{"compound": "tetragonal Ba2AgScO4", "space_group": "P4/mmm", "method": "hybrid DFT (HSE06)", "theoretical energy band gap [eV]": 3.17}
{"compound": "Sr2FeO3S", "space_group": "P4/nmm", "method": "hybrid DFT (HSE06)", "theoretical energy band gap [eV]": 0.00}